r2SCAN meta-GGA predicts that substitutional boron on an ruthenium site in a-Ru50Ti50 (mean over sites) (remark: this method missed its lab check; a learned potential made the glass; only 1 site gave a value; sites were chosen for an easy hop of the host's atom) has an activation energy of the vacancy hop relative to that of Ru itself (difference in barriers minus vacancy binding) of 0.22 eV.
PBEsol on r2SCAN geometries predicts that Ti on Ru's site in amorphous Ru50Zr50 (mean over sites) (remark: the same calculation in r2SCAN missed its lab check; a learned potential made the glass; some hops differ from the host atom's; sites were chosen for an easy hop of the host's atom) has an activation energy of the vacancy hop relative to that of Ru itself (difference in barriers minus vacancy binding) of 0.68 eV.